formula; system; method; remark; result
otherwise clean Si(001)-2×1; "reaction SiH2* → Si* + H2(g) (elimination from an adsorbed fragment; the group's H leaves with one of its own H atoms) bridging neighbouring atoms of two dimers in one row (Si and Si), 2.36 nm² cell"; r2SCAN+rVV10; "not checked against measurements; the reference surface relaxed to a lower form"; "activation energy 1.95 eV; reverse barrier from the adsorbed products 0.71 eV"
gas-phase dissociation NiCl2(NHMe2)⁻ → NiCl2⁻ + HNMe2; -; ωB97M-V//ωB97X-D3(BJ); not checked against measurements; D(0 K) 0.38 eV